Simulation summary

Task: estimate the transition-state theory on rev-vdW-DF2//r²SCAN+rVV10 result for the reaction GaCl3 → GaCl2* + Cl* at a full inhibitor layer of aniline (bound by aniline + OH* → C6H6N* + H2O; 4.2 per nm²) on non-crystalline HfO2 with 6.7 surface OH groups per square nanometer (10 Pa gas pressure, 1.19 nm² cell) (remark: not checked against measurements; from a constrained structure, not a true saddle; one patch of a glass that a learned potential made; the constraint may raise the top; the product can fall back, so it assumes a further step that takes 1 s; with estimated vibrations).
Answer: log₁₀ of the net reaction rate per surface site (s⁻¹) at 150 °C, side reactions ignored -14.8, log₁₀ of the net reaction rate per surface site (s⁻¹) at 250 °C, side reactions ignored -14.6 and log₁₀ of the net reaction rate per surface site (s⁻¹) at 350 °C, side reactions ignored -14.4